DFT results

chlorine interstitial (Cl_i) in a-InGaZnO4 quenched at a rate of 270 K/ps, at a site where it rests at charge -1 as a chloride ion, with Cl bonded to Zn at 2.39 Å, In at 2.53 Å, Ga at 2.57 Å, Fermi level at the conduction band minimum, against ½Cl2 / r²SCAN (remark: a learned potential made the glass; not checked against measurements; one site in one model; includes a lasting rearrangement of the glass) / E_form, charge state -1: -1.19 eV
HCO adsorbed on Ru(10-15) precovered with 0.6 cymene per nm², 1.69 nm² cell, cymene: p-cymene / optB88-vdW//rev-vdW-DF2 (remark: the same calculation in rev-vdW-DF2 missed its lab check on clean surfaces; the search may have missed a lower arrangement of the layer) / E_form (ref. CH4(g), H2O(g), H2(g)): 0.68 eV
CH3N/Mo(321) / rev-vdW-DF2 (remark: this method missed its lab check) / E_form (ref. CH4(g), NH3(g), H2(g)): -0.54 eV
CCHCHCHCCH2CH2CO adsorbed on Rh(111) / rev-vdW-DF2 (remark: this method missed its lab check) / E_form (ref. CH4(g), H2O(g), H2(g)): 6.89 eV